First-principles data

r2SCAN+rVV10 gives the perovskite phase of BaTiO$_{3}$ (space group R3m, zero stress, pseudocubic axes with a ≤ b ≤ c) (remark: not checked against measurements; the cell is polar, so this may be a frozen ferroelectric's response) a P$_{ion}$ (formal charges) of 23.4 μC/cm².
r2SCAN+rVV10 predicts that the band of the rock of NH2 bonded to Al (the higher in wavenumber of 2 such; one mode per cell) at the reacting site after the step N-H* + Hf(NMe2)4 → N-Hf(NMe2)3* + HNMe2 on (NH$_{2}$ + H)/AlN(10$\bar{1}$0) at full coverage (one NH$_{2}$ atop each surface Al, one H atop each surface N) (0.9 nm² per periodic cell) (remark: noisy force constants; the product may have lower forms; less sure, as it couples to atoms that were held) has a harmonic vibrational frequency of 757 cm^-1 and a harmonic frequency ω of the deuterated analog (D for H) of 575 cm^-1.